Calculated properties

| Compound | Space group | Theory | Formation energy from the elements [eV/atom] | experiment |
|---|---|---|---|---|
| monoclinic ZnInAl | Pm | DFT-r2SCAN | 0.07 | - |
| hexagonal Ga2O3 | P63/mmc | DFT-r2SCAN | -2.00 | Ga2O3 (β, monoclinic, C2/m): formation enthalpy = -1089.1 kJ/mol |
| orthorhombic CaEuCr2O6 | Pmn21 | r2SCAN+U | -2.76 | - |
| tetragonal SrPd4Al8 | I4/mmm | DFT-r2SCAN | -0.67 | - |
| trigonal Ni2IrSb6 | P-31m | DFT-r2SCAN | -0.23 | - |
| Ti6NiPt5 | C2/m | DFT-r2SCAN | -0.88 | - |
| monoclinic Ba3CaPt2O9 | C2/c | DFT-r2SCAN | -2.03 | - |
| trigonal Co25Si9 | P-3 | DFT-r2SCAN | -0.22 | - |
| monoclinic C8H15Cl3N2O4 | P21 | r2SCAN+rVV10 | -0.47 | - |
| hexagonal Na3Ba2B6O12F | P63/m | DFT-r2SCAN | -2.76 | - |
| TmNiIn | P-62m | DFT-r2SCAN | -0.57 | - |
| hexagonal SrZn2Al3 | P6/mmm | DFT-r2SCAN | -0.23 | - |